Computed values

Compound; Case; Theory; Wiberg bond order between the central Ge and the leaving H; net atomic charge of the germanium centre from intrinsic atomic orbitals [e]; IAO partial charge of the leaving hydrogen atom [e]; Wiberg index of the developing Ge···O bond
the first transition state in the aqueous cleavage of the Ge-H bond of Ge(SiH3)2(OH)-H (a cluster model of SiGe) by OH⁻; "3 further explicit waters, etchant at 1 mol/L, associative path; at this point: Ge-O forms and H transfer"; ωB97M-V/SMD//B3LYP-D4; 0.95; 0.49; -0.09; 0.12